Computed values

Within DFT-PBEsol, rock-salt LuTe (Fm-3m) is found to have a bulk modulus B of 75 GPa. Within WC, rhombohedral ordered SnSe₀.₅S₁.₅ (#166) is found to have a bulk modulus B of 38 GPa. orthorhombic ordered GaP₀.₅As₀.₅ (#31) (+0.8% axial strain in the [010] direction) was studied in DFT-PBEsol, where its E_strained − E_unstrained equals 0.478 meV atom⁻¹ and its longitudinal stress in uniaxial tension (+) or compression (−) equals 0.980 GPa. Within DFT-r2SCAN, orthorhombic YScAlN₃ (#44) is found to have a formation energy per atom of -1.7 eV per atom. Within DFT-PBEsol, tetragonal LiMnAs (#129) ((001) biaxial strain, ε = -0.5%) is found to have a strain perpendicular to the (001) plane of 0.328 %. Within PET-OMat-S (machine-learned potential), orthorhombic ordered W₀.₅Mo₁.₅N (#44) is found to have a V/N of 12 Å3/atom. A 2D sheet of GeTe (ε_biax = -3% in plane) was studied in SCAN, where its E_vac − E_CBM equals 3.6 eV. Within DFT-PBE, cubic Zr₉Fe₆CoIn₁₄ (#225) is found to have a net spin moment of 0.0 Bohr magnetons per atom. orthorhombic ordered Sn₀.₂₅Ge₀.₁₂₅Si₀.₆₂₅ (#35) was studied in MACE-MPA-0 (machine-learned potential), where its formation energy per atom equals 0.1 eV per atom. Within PET-MAD-S 1.6 (machine-learned potential), tetragonal Sc₅N₄P (#87) ((001) biaxial strain, ε = +1.5%) is found to have an E_strained − E_unstrained of 6.824 meV atom⁻¹ and a ⟨σ∥⟩ (tension positive) of 5.506 GPa. Within rVV10, cubic Laves phase MgZn₂ is found to have a lowest q = 0 optical phonon frequency ν_opt (minus sign if imaginary) of 58.08 1/cm. ZnSiO3 (C2/m) (+3% uniaxial strain along [010]) was studied in DFT-PBE (remark: without LO-TO splitting), where its maximum zone-center phonon frequency (no LO-TO splitting) equals 879 1/cm. Within DFT (LDA), trigonal HgCd₂S₂Se (#156) (remark: doubtful: the gap is so narrow that the bands may be crossed or inverted) is found to have a calculated bandgap energy of 0.0 eV. orthorhombic Re₃B (#63) was studied in AM05, where its electronic density of states near the Fermi level (within about 0.2 eV) equals 0.546 states/eV per atom. Within PET-OMAD-S (machine-learned potential), monoclinic ZrSn₂PtTe₈ (#12) (remark: without LO-TO splitting) is found to have a maximum zone-center phonon frequency (no LO-TO splitting) of 186 1/cm. Within PET-MAD-S 1.6 (machine-learned potential), trigonal TiWN (#157) ((0001) biaxial strain, ε = +2.4%) is found to have a V/N of 12 Å3/atom.